DFT results

tetragonal ordered GaSb0.5As0.5 [P-4m2] by LDA -> formation energy per atom -0.2 eV per atom
orthorhombic CoNi3Si8 [Pmmm], (001) in-plane biaxial strain of +2% by GFN1-xTB (tight binding) -> softest optical mode frequency at q = 0 (negative if unstable) -96.93 cm^-1
AgHg [P213] by PBE -> formation energy per atom 0.1 eV per atom
orthorhombic TaWN2 [Imm2], (001) in-plane biaxial strain of +1% by PET-MAD-S 1.6 (machine-learned potential) -> cell volume per atom 11 Å³/atom
rhombohedral ordered Sc0.5In0.5N [R-3m], uniaxially strained by -4.5% along [0001] by PBEsol -> total (electronic + ionic) dielectric constant 39
tetragonal FeSe [P4/nmm], +3% strain along the [110] axis, no transverse cell relaxation by rev-vdW-DF2 (remark: doubtful) -> mean NN distance 2.305 Å, smallest first-neighbour distance of selenium 2.305 Å, first-shell Se bond distance (max.) 2.305 Å
Bi2Se3, freestanding sheet by PBEsol+D3(BJ) -> ionisation energy 5.9 eV
monoclinic AgB3P3 [Pm] by PBE -> N(E) within ~0.2 eV of EF 0.179 states/eV per atom
Sn3Se2 [P21/m] by PBE -> formation energy per atom -0.2 eV per atom
Y3Si6N11 [P4bm], -2% uniaxial strain along [001] by MACE-MPA-0+D3(BJ) (machine-learned potential) -> energy relative to the unstrained structure 4.316 meV atom⁻¹, axial stress under uniaxial loading (tensile positive) -5.907 GPa
tetragonal Sr2SnNbO6 [P4/mmm] by r2SCAN -> cell volume per atom 13 Å³/atom
tetragonal SrTiO3 [P4mm] by PBE -> formation energy per atom -3.1 eV per atom [experiment: SrTiO3 (Pm-3m): formation enthalpy -3.46 eV/atom]
monoclinic AlB5N3As3 [Cm] by rSCAN (remark: doubtful: it includes the strain energy of another functional's geometry) -> formation energy per atom -0.2 eV per atom
monoclinic SiO2 [C2/c], uniaxially strained by -1.6% along [001] by BKS (force field) -> energy relative to the unstrained structure 0.856 meV atom⁻¹, axial stress under uniaxial loading (tensile positive) -1.333 GPa
tetragonal Hf2ZrC3 [I4/mmm] by PBEsol -> N(E) within ~0.2 eV of EF 0.140 states/eV per atom
orthorhombic ordered Ba0.5Sr0.5Hf0.5Ti0.5O3 [Pmmm], (100) in-plane biaxial strain of +2% by PBEsol -> cell volume per atom 14 Å³/atom